Simulation summary

| Compound | Symmetry | System | Theory | Remark | Result |
|---|---|---|---|---|---|
| the reaction AlH2F* → AlH2* + F* on Al/Ru-terminated RuAl(110) | - | - | harmonic transition-state theory on r2SCAN+rVV10//rev-vdW-DF2 | the same calculation in rev-vdW-DF2 missed its lab check on barriers; the slab's lower magnetic state isn't used | log10 of the forward rate constant in s⁻¹ (200 °C) -5.2; log10 of the forward rate constant in s⁻¹ (300 °C) -2.0; log10 of the forward rate constant in s⁻¹ (400 °C) 0.3; log10 of the backward rate constant in s⁻¹ (300 °C, per site at unit coverages) 13.1; log10 of the reaction probability per collision from the gas (300 °C) 0.0 |
| bare Ir(111) | - | band of the umbrella of CH3 bonded to N (mixed with the antisymmetric deformation of CH3 bonded to Si; 2 modes per cell) at the reacting site before the step SiMe3* → SiMe2* + Me* (earlier: SiMe3(NMe2) dissociates at its bond to NMe2), 1.0 nm² cell | rev-vdW-DF2 | not checked against measurements | infrared intensity (per cell, field normal to the surface) 3.5 km/mol |
| C adatom on Mo(321) already carrying 9.0 CO species/nm² | - | periodic surface cell of 1.11 square nanometres | rev-vdW-DF2 | the surface itself rearranges; the layer has a lower arrangement that the search missed; the search may have missed a lower arrangement of the layer | net Bader charge on the adsorbate -1.35 e; work function change on adsorption -0.18 eV; highest harmonic wavenumber of the adsorbate 734 cm-1 |
| TaAl3 | I4/mmm | D022 structure, in shear on (110) along [1-10], other stresses relaxed | DFT (r2SCAN) | this method missed its lab check; in r2SCAN an instability sets in before the peak | ideal shear strength (first peak of the true stress) 11.6 GPa; ratio of the ideal strength to the shear modulus 0.138 |
| tungsten mononitride (WN) | No. 221 | interstitial Ar (Ar_i) diffusion, at the energy minimum Ar displaces one N atom and sits on its lattice site | r2SCAN+rVV10 on rescaled r2SCAN geometries | not checked against measurements; the lowest interstitial has a host atom off its site, which may take a high barrier to reach; in the undisturbed crystal it would dissolve less, bind to vacancies much more strongly and perhaps move faster; the small cell strains the interstitial, raising its energy; a lower path may have been missed; reaching this path from the most stable site may cost more | migration barrier for diffusion in three dimensions (without zero-point energy) 3.77 eV; migration barrier for diffusion in three dimensions (with zero-point energy from r2SCAN) 3.78 eV |
| gaseous Pt(MeCp)Cl3 | - | - | ωB97X-D3(BJ) | - | dipole moment 10.14 D |
| amorphous In-Zn-O with In:Zn = 1:2 | - | O atom (neighbours Zn at 1.97 Å (which has 4 O), Zn at 2.01 Å (4 O), In at 2.09 Å (5 O), In at 2.24 Å (5 O); 2.53 Å from the defect) at an O vacancy with one H 2.4 Å away (charge -1; as H on metal; the missing O was bonded to 2 In and 2 Zn; the metals nearest to the vacant site are In at 1.8 Å, Zn at 2.2 Å, In at 2.4 Å, Zn at 2.4 Å and Zn at 3.5 Å) | DFT (r2SCAN) | not checked against measurements; a learned potential made the glass; it may ionize in a larger cell; metals trap two of the electrons, and in HSE06 such forms are almost never as stable as charge +1; without the cell's charged background, about 0.2 eV higher per unit of positive charge; with the core hole its sign may differ | initial-state O 1s binding-energy shift (relative to its element's mean in the defect-free film) 0.36 eV; initial-state O 1s binding-energy shift (relative to the same atom without the defect) -0.30 eV |
| 1T-hafnium disulphide | - | Co at an interstitial site | r2SCAN+rVV10 | a lower state may be missing | unpaired electrons (charge +2) 3; unpaired electrons (charge +1) 2; unpaired electrons (charge -1) 0.0; local moment on the Co atom (charge +2, in its PAW sphere) 2.49 μB; local moment on the Co atom (charge +1, in its PAW sphere) 1.89 μB |